Simulation summary

bare W(110) slab, reaction HfCl4 → HfCl3* + Cl* at a full inhibitor layer of butanal (bound by butanal → C4H7O* + ½ H2; 4.0 per nm²), less one molecule per cell,, slab cell with a surface area of 1.48 nm² by rev-vdW-DF2//r2SCAN+rVV10 (remark: not checked against measurements) -> transition-state level, with the zero of energy at the separated reactants -1.92 eV, activation energy from the adsorbed state 0.05 eV, shift of the transition-state energy by the inhibitor, inhibited less uninhibited surface, each at its best site 0.70 eV, reaction energy from the separated reactants to the adsorbed products -2.27 eV
a-Si3N4 with 4.3 NH2/nm² and 4.3 NH/nm², reaction N-H* + BCl3 → N-BCl2* + HCl, slab cell with a surface area of 1.16 nm² by r2SCAN+rVV10 (remark: this method missed its lab check on barriers; its edge-sharing tetrahedra may be unusually reactive; one patch of a glass that a learned potential made; the slab has a lower form) -> transition-state level, with the zero of energy at the separated reactants -1.27 eV
amorphous HfO2 surface with an OH density of 6.7 nm⁻², reaction O-H* + HfCp(NMe2)3 → O-Hf(C5H5)(NMe2)2* + HNMe2 (HfCp(NMe2)3 = (cyclopentadienyl)tris(dimethylamido)hafnium) at a full inhibitor layer of bis(dimethylamino)dimethylsilane (bound by SiMe2(NMe2)2 + H* → SiC4H12N* + C2H7N; 1.7 per nm²), less one molecule per cell,, slab cell with a surface area of 1.19 nm² by r2SCAN+rVV10 (remark: not checked against measurements; from a constrained structure, not a true saddle; one patch of a glass that a learned potential made) -> transition-state level, with the zero of energy at the separated reactants -0.91 eV, activation energy from the adsorbed state 0.52 eV, shift of the transition-state energy by the inhibitor, inhibited less uninhibited surface, each at its best site 0.82 eV
dried amorphous SiO2, with strained, exposed Si and 1.4 free OH per nm², reaction [C6H5N]H* + MoCl5 → [C6H5N]MoCl4* + HCl at a full inhibitor layer of aniline (bound by aniline → C6H6N* + H*; 1.4 per nm²), 1.45 nm² cell by optB88-vdW//r2SCAN+rVV10 (remark: not checked against measurements; one patch of a glass that a learned potential made; the slab has a lower form) -> transition-state level, with the zero of energy at the separated reactants 0.55 eV, activation energy from the adsorbed state 1.77 eV, reaction energy from the separated reactants to the adsorbed products -0.52 eV, ΔE_rxn (separated reactants → separated products) -0.06 eV
bare Ru(0001) slab, reaction [C5HF6O2]* + RuO4 → [C5HF6O2]O2RuO2* at a full inhibitor layer of hexafluoroacetylacetone (enol) (bound by Hhfac → C5HO2F6* + ½ H2; 2.5 per nm²), slab cell with a surface area of 1.57 nm² by rev-vdW-DF2//r2SCAN+rVV10 (remark: not checked against measurements) -> transition-state level, with the zero of energy at the separated reactants 0.79 eV, activation energy from the adsorbed state 1.03 eV, reaction energy from the separated reactants to the adsorbed products -0.09 eV
ZrO2 glass, reaction Zr-O + H2 → Zr-H + H-O of one molecule with one Zr-O bond, attack on the Zr of an ZrO7 unit at one 2.01 Å bond chosen for a low saddle point, leaving O shared by 2 Zr with a bridging angle of 150° by PBE0-D3(BJ) on r2SCAN+rVV10 geometries (remark: barely checked against measurements; a learned potential made the glass; other bonds change too; probably about 0.2 eV too low, to judge by coupled cluster on molecules; the search is unsure in glasses with a metal; the attacked bond doesn't fully break) -> energy of the transition state with respect to the separated reactants (free molecule and glass) 0.87 eV, reaction barrier measured from the molecule's most stable state beside the bond 0.64 eV
amorphous Al2O3 surface with an OH density of 7.2 nm⁻², reaction O-H* + MoO2Cl2 → O-MoO2Cl* + HCl at a full inhibitor layer of (dimethylamino)trimethylsilane (bound by SiMe3(NMe2) + H* → SiC3H9* + C2H7N; 2.7 per nm²), slab cell with a surface area of 1.11 nm² by ωB97M-V//r2SCAN+rVV10 (remark: not checked against measurements; one patch of a glass that a learned potential made; the slab has a lower form) -> transition-state level, with the zero of energy at the separated reactants 0.23 eV, activation energy from the adsorbed state 0.93 eV, reaction energy from the separated reactants to the adsorbed products 0.05 eV, ΔE_rxn (separated reactants → separated products) 0.00 eV
bare Cu(111) slab, reaction AlMe2(OiPr) → AlMe(OiPr)* + Me* (AlMe2(OiPr) = isopropoxodimethylaluminium) at a full inhibitor layer of butanethiol (bound by BuSH → C4H9S* + ½ H2; 6.1 per nm²), less one molecule per cell,, slab cell with a surface area of 1.48 nm² by optB88-vdW//r2SCAN+rVV10 (remark: not checked against measurements) -> transition-state level, with the zero of energy at the separated reactants 0.59 eV, activation energy from the adsorbed state 1.54 eV, shift of the transition-state energy by the inhibitor, inhibited less uninhibited surface, each at its best site 1.38 eV, reaction energy from the separated reactants to the adsorbed products -0.42 eV
H-containing amorphous SiBCN (8 at.% H, simulated as Si28B24N54C8H10), reaction Si-C + H2O → Si-OH + H-C of one molecule with one Si-C bond, lowest value found among bonds of this type by r2SCAN on r2SCAN+rVV10 geometries (remark: barely checked against measurements; the glass is a bond-switching model; this glass's gap and easiest reactions may be those of defects; probably about 0.2 eV too low, to judge by coupled cluster on molecules; the molecule may have easier ways to react; a higher saddle may lie on the way) -> energy of the transition state with respect to the separated reactants (free molecule and glass) -0.16 eV
disordered RuO2 layer on Ru(0001), with 3.8 OH per nm² (a model of ruthenium's native oxide), reaction [C2H3O2]* + Hf(NMe2)4 → NMe2* + [C2H3O2]Hf(NMe2)3* (Hf(NMe2)4 = tetrakis(dimethylamido)hafnium) at a full inhibitor layer of acetic acid (bound by AcOH + OH* → C2H3O2* + H2O; 3.8 per nm²), 1.57 nm² cell by optB88-vdW//r2SCAN+rVV10 (remark: not checked against measurements; from a constrained structure, not a true saddle; its electronic state is in doubt; one patch of a glass that a learned potential made; other bonds change too) -> transition-state level, with the zero of energy at the separated reactants -1.27 eV
Si36N22C28H54 model of a-SiCN:H at 39 at% H, reaction Si-H + HCl → Si-Cl + H2 of one molecule with one Si-H bond, mean from a sample of 3 typical bonds by PBE0-D3(BJ) on r2SCAN+rVV10 geometries (remark: barely checked against measurements; the glass is a bond-switching model; probably about 0.2 eV too low, to judge by coupled cluster on molecules) -> energy of the transition state with respect to the separated reactants (free molecule and glass) 1.08 eV, reaction barrier measured from the molecule's most stable state beside the bond 1.55 eV
bare Mo(110) slab, reaction [C4H9O3P]H* + HfCl4 → [C4H9O3P]HfCl3* + HCl at a full inhibitor layer of butylphosphonic acid (bound by BuPO3H2 → PC4H10O3* + ½ H2; 5.9 per nm²), slab cell with a surface area of 1.54 nm² by rev-vdW-DF2//r2SCAN+rVV10 (remark: not checked against measurements; from a constrained structure, not a true saddle) -> transition-state level, with the zero of energy at the separated reactants 4.38 eV, activation energy from the adsorbed state 4.69 eV